Simulation summary

According to DFT-HSE06, an added N atom (bonded to 2 O at 1.21 to 1.25 Å and 1 In at 2.41 Å; 1.5 Å into the amorphous In3GaZn2O8 from the interface) at an O vacancy with added NH (charge +6; 0.7 Å into the amorphous In3GaZn2O8 from the interface) in a stack of a-HfO2 on a-In3GaZn2O8 (remark: one small model of the interface; includes a wider rearrangement of the stack; atoms move off their sites; the passivant doesn't stay bonded at the defect; a lower structure may be missing) has an intrinsic-atomic-orbital (IAO) charge of N (ground state) of 0.36 e.
According to DFT-HSE06, an N atom (bonded to 2 Al at 1.88 to 1.89 Å and 1 Ga at 1.93 Å; 0.0 Å from the defect's centre; 1.0 Å into the Al0.25Ga0.75N from the interface at the N face (000-1) of Al0.25Ga0.75N) at an N dangling bond (backed by two Al and one Ga) (charge 0; spin moment 1 μB; 1.0 Å into the Al0.25Ga0.75N from the interface at the N face (000-1) of Al0.25Ga0.75N) in a stack of SiO2 on the polar faces of Al0.25Ga0.75N (remark: one small model of the interface) has an intrinsic-atomic-orbital (IAO) charge of N (ground state) of -0.67 e.
According to DFT-HSE06, an N atom (bonded to 2 Si at 1.80 Å and 1 Ga at 1.96 Å; 0.0 Å from the defect's centre; 1.1 Å into the amorphous Si3N4 from the interface at the Ga face (0001) of GaN) at an N dangling bond (backed by two Si and one Ga) (charge 0; spin moment 1 μB; 1.1 Å into the amorphous Si3N4 from the interface at the Ga face (0001) of GaN) in a stack of Si3N4 on the polar faces of GaN (remark: one small model of the interface) has an intrinsic-atomic-orbital (IAO) charge of N (ground state) of -0.76 e.
According to DFT-HSE06, an N atom (bonded to 4 Ga at 1.92 to 1.97 Å; 3.2 Å from the defect's centre; 4.2 Å into the GaN from the interface at the Ga face (0001) of GaN) at an N vacancy (charge -1; 4.2 Å into the GaN from the interface at the Ga face (0001) of GaN) in a stack of Al0.25Ga0.75N/GaN(0001) with the Al0.25Ga0.75N coherently strained to the substrate (remark: one small model of the interface; the alloy is an ordered stand-in) has an intrinsic-atomic-orbital (IAO) charge of N (ground state) of -0.85 e.
At the DFT-HSE06 level, an added N atom (bonded to 1 N at 1.16 Å and 1 Al at 1.94 Å with an angle of 170°; 1.8 Å into the amorphous Al2O3 from the interface) at an O vacancy with 2 N in place of 2 O beside it (charge +5; spin moment 1 μB; 0.9 Å into the amorphous Al2O3 from the interface) in a stack of a-Al2O3 on a-InGaZn4O7 (remark: one small model of the interface; includes a wider rearrangement of the stack; atoms move off their sites) shows an intrinsic-atomic-orbital (IAO) charge of N (ground state) of -0.15 e.
At the DFT-HSE06 level, an N atom (bonded to 3 Ga at 1.83 to 1.84 Å; 0.0 Å from the defect's centre; 1.0 Å into the GaN from the interface at the N face (000-1) of GaN) at an N dangling bond (backed by three Ga) (charge -1; 1.0 Å into the GaN from the interface at the N face (000-1) of GaN) in a stack of SiO2 on polar GaN surfaces (remark: one small model of the interface) shows an intrinsic-atomic-orbital (IAO) charge of N (ground state) of -0.92 e.
At the DFT-HSE06 level, an added N atom (bonded to 1 Ga at 1.87 Å, 1 Al at 1.98 Å and 2 In at 2.09 to 2.20 Å; 0.6 Å into the amorphous InGaZnO4 from the interface) at an O vacancy with 2 N in place of 2 O beside it (charge +2; 0.8 Å into the amorphous InGaZnO4 from the interface) in a stack of a-Al2O3 on a-InGaZnO4 (remark: one small model of the interface; includes a wider rearrangement of the stack) shows an intrinsic-atomic-orbital (IAO) charge of N (ground state) of -0.99 e.
At the DFT-HSE06 level, an N atom (bonded to 1 H at 1.01 Å, 1 P at 1.70 Å and 1 Si at 1.73 Å; bonded to the added P; 0.5 Å into the amorphous Si3N4 from the interface) at a Si dangling bond (backed by three N) with P in place of the Si (charge 0; 2.1 Å into the amorphous Si3N4 from the interface) in a stack of SiO2-on-Si3N4 structure (remark: one small model of the interface) shows an intrinsic-atomic-orbital (IAO) charge of N (ground state) of -0.96 e.